| compound | symmetry | case | method | remark | result |
|---|---|---|---|---|---|
| LaNiRhSn2 | P4/nmm | - | DFT-HSE06 | - | D(E) averaged from about 0.2 eV below to about 0.2 eV above EF 0.343 states/eV per atom |
| Si2GeC3 | Cm | - | PET-OMat-S (machine-learned potential) | - | atomic volume 11.0 Å3/atom |
| Ni2HfGe2 | I4/mmm | - | DFT-PBEsol | - | enthalpy of formation -0.54 eV/atom |
| ScNiCoGe | F-43m | at 15 GPa | DFT-r2SCAN | - | a 5.789 Å; mass per unit volume 8.055 g/cm3; average nearest-neighbour interatomic distance 2.506 Å; average nearest-neighbor distance at the 8-coordinate Ni site 2.506 Å |
| MgTiPd4 | Cmmm | - | DFT-HSE06 | - | min. optical phonon freq. at Γ (imag. as negative) 54.19 cm^-1 |
| FeCoPd4Ni10 | C2/m | +1% uniaxial strain along [010] | DFT-HSE06 | - | computed band gap 0.00 eV |
| TaHf5O12 | C2/m | - | BEEF-vdW | doubtful: it includes the strain energy of another functional's geometry | enthalpy of formation -3.37 eV/atom |
| A15 V3Al | - | ε_biax = +0.5% in the (001) plane | SevenNet-l3i5 (machine-learned potential) | - | atomic volume 13.7 Å3/atom |
| VNb3C2N2 | P3m1 | - | HSE12+SOC | - | computed band gap 0.00 eV |
| SbO2IF8 | P2_1/c | P = 8 GPa | r2SCAN+D3(BJ) | without LO-TO splitting | highest phonon wavenumber at q = 0 (without LO–TO splitting) 880 cm^-1 |
| Ag3CuBr8 | R-3m | P = 2 GPa | MACE-MPA-0 (machine-learned potential) | - | atomic volume 25.1 Å3/atom |
| AgCd2GaTe4 | I-42m | - | AK13 | - | hole conductivity effective mass (directional harmonic mean) 0.367 m_e |